PET-MAD-S 1.6 (machine-learned potential) run on Sr2CdSe2F2 (P-4m2) (remark: without LO-TO splitting) finished: highest Γ-point phonon frequency = 312 1/cm
r²SCAN run on ordered LiAgSe0.5S0.5 (Pm) (remark: doubtful) finished: static k value = 11.9